DFT results

Task: estimate the LAK result for barium nickel trioxide (BaNiO3) (space group No. 221) (remark: doubtful).
Answer: spin polarization ratio near the Fermi energy -45.67 %

Task: estimate the BEEF-vdW result for manganese diselenide (MnSe2) (space group No. 194) (remark: not the ground state).
Answer: spin polarization ratio near the Fermi energy 61.45 % and maximum local spin moment 3.272 μB
As measured, MnSe2 (cubic, Pa-3) has an ordered moment of 5 μB (for Mn, 4.2 K).

Q: What does r2SCAN give for InNbCu4 (space group F-43m)?
A: The spin polarization ratio near the Fermi energy is 74.95 %.

Task: estimate the r2SCAN result for Ba2CrTeO6 (space group No. 225) (remark: doubtful: two programs disagree under PBEsol).
Answer: spin polarization ratio near the Fermi energy -15.77 %

Q: What does r2SCAN give for antiperovskite Co3MgC (remark: doubtful: the run may have ended in a false, metastable or unconverged electronic or spin state)?
A: The spin polarization ratio near the Fermi energy is -4.02 % and the maximum local spin moment is 0.856 μB.

Task: estimate the PBEsol result for GdSnC (space group No. 129) (remark: doubtful).
Answer: spin polarization ratio near the Fermi energy 9.16 %

Q: What does PBEsol give for cobalt digermanide (CoGe2) (space group No. 58) (at the lattice parameters of IrGe2) (remark: doubtful)?
A: The spin polarization ratio near the Fermi energy is -21.00 %.

Task: estimate the HSE06 result for Mn2FePd (space group No. 25) (under 4 GPa).
Answer: spin polarization ratio near the Fermi energy 1.84 % and maximum local spin moment 4.210 μB